DFT results

Compound & Symmetry & Case & Theory & Result \\
\hline
Au$_5$Li$_4$ & I4/mmm & - & r²SCAN & electronic density of states near the Fermi level (within about 0.2 eV) 0.329 states/eV per atom \\
Ti$_2$V$_2$Si$_2$C & Cm & 12 GPa & LDA & electronic density of states near the Fermi level (within about 0.2 eV) 0.646 states/eV per atom \\
face-centered cubic Ir & - & shear strain of +1.5% between the [110] and [001] directions & HSE & electronic density of states near the Fermi level (within about 0.2 eV) 0.662 states/eV per atom; ⟨v$_F$⟩ 10.32 10⁵ m/s \\
W$_2$S$_3$ & P2$_1$/m & - & LDA & electronic density of states near the Fermi level (within about 0.2 eV) 0.356 states/eV per atom \\